A surface Hf atom (bonded to 5 O, and to O of the adsorbate; 1.6 Å below the adsorbate-free surface's top heavy atom) beside intact adsorbed CF3COOH on hydroxylated monoclinic HfO₂ (-111) facet with 2.3 terminal OH and 2.3 μ-OH groups per nm² (surface concentration Γ = 0.76 nm⁻²) was studied in r2SCAN ΔSCF on r2SCAN+rVV10 geometries (remark: its lab check passed, but had no case like this; at best metastable, as a reacted form is lower; a bond of the surface opens; less sure for a transition metal in a compound), where its Hf 4f7/2 relative binding energy (substrate line set to zero) equals -0.05 eV, its Hf 4f7/2 XPS shift due to initial-state effects, measured from the substrate's own peak equals -0.27 eV and its Hf 4f7/2 final-state shift vs. the substrate line equals 0.22 eV.